{"compound": "BiICl2", "space_group": "C2/m", "method": "r2SCAN+rVV10", "band centre from the valence band top (filled shells, Cl 3p) [eV]": -2.21}
{"compound": "Ra4AcIr3O12", "space_group": "C2/m", "method": "r²SCAN", "mean Bader basin volume (Ra) [Å³]": 26.9, "mean Bader basin volume (Ac) [Å³]": 20.3, "mean Bader basin volume (Ir) [Å³]": 11.5, "mean Bader basin volume (O) [Å³]": 13.5}
{"compound": "KMgAlCl6", "space_group": "P-31c", "method": "r2SCAN+SOC", "r2SCAN gap with the coupling [eV]": 5.99}
{"compound": "RbKAuSb", "space_group": "Ama2", "method": "r2SCAN+rVV10", "nearest neighbours (Au–Sb) [Å]": 2.66, "nearest neighbours (K–Au) [Å]": 3.52, "nearest neighbours (Rb–K) [Å]": 3.59}